Computed values

Crystal & Space group & System & Functional & Reaction energy for replacement of a hole by a proton [eV] \\
\hline
TiSi5O12 & C2 & interstitial H & derived from the study of a defect (r2SCAN, against HSE06's band edges), and from the study of self-trapping (r2SCAN, with the carrier's self-interaction removed) & -1.74 \\
ferroelectric orthorhombic HfO$_{2}$ & - & hydrogen interstitial (H$_{i}$) & derived from the study of a defect (r2SCAN, against HSE06's band edges), and from the study of self-trapping (r2SCAN, with the carrier's self-interaction removed) & -1.19 \\